{"formula": "ferroelectric Pca2_1 Hf₀.₅Zr₀.₅O₂(001) film sandwiched between W(110) electrodes under short-circuit conditions", "case": "8 cation planes thick, ordered alloy, bcc W strained to fit the film, abrupt single-domain model, polarization counted from cubic fluorite, with 1/2 N added for each outermost cation at its top interface, at the bottom electrode", "xc": "TASK on r²SCAN+rVV10 geometries", "remark": "the same calculation in r2SCAN+rVV10 missed its lab check; includes any change in the interface's bonding", "Φn(P away from electrode) − Φn(P toward electrode) [eV]": -0.35}
{"formula": "a shorted capacitor of tetragonal (P4mm) BaTiO3 (001) between Pt(001) electrodes", "case": "17 cation planes thick, ending in TiO2, fcc Pt strained to fit the film, abrupt single-domain model", "xc": "PBEsol with a finer k-mesh on r²SCAN+rVV10 geometries", "remark": "the same calculation in r2SCAN+rVV10 missed its lab check; carriers spilled into the film in r2SCAN+rVV10, so barriers and fields reflect a pinned band edge, not the interface; includes any change in the interface's bonding", "Φn(P away from electrode) − Φn(P toward electrode) [eV]": 0.45}
{"formula": "short-circuited Pt(111)/wurtzite Al₀.₆₇Sc₀.₃₃N(0001)/Pt(111) capacitor", "case": "8 cation planes thick, ordered alloy with zigzag chains of the rarer cation, fcc Pt strained to fit the film, abrupt single-domain model, with 1/3 N added for each outermost cation at its top interface, at the bottom electrode", "xc": "LDA on r²SCAN+rVV10 geometries", "remark": "the same calculation in r2SCAN+rVV10 missed its lab check; includes any change in the interface's bonding", "Φn(P away from electrode) − Φn(P toward electrode) [eV]": -0.28}
{"formula": "short-circuited NiSi₂(001)/ZrO₂(001)/NiSi₂(001) capacitor with a ferroelectric Pca2_1 film and Si-terminated electrodes", "case": "8 cation layers, fluorite (C1) NiSi₂ pseudomorphic to the film, single ferroelectric domain, abrupt junctions, P relative to centrosymmetric cubic fluorite", "xc": "r²SCAN+rVV10", "remark": "this method missed its lab check; the electrode is strained by up to 5.8%; an electrode reconstructed; includes any change in the interface's bonding", "Φn(P away from electrode) − Φn(P toward electrode) [eV]": 0.18, "change in electron Schottky barrier height on polarization reversal, scaled to a thick film (P away from minus toward the electrode) [eV]": 0.18, "effective screening length of the electrodes [angstrom]": 0.015}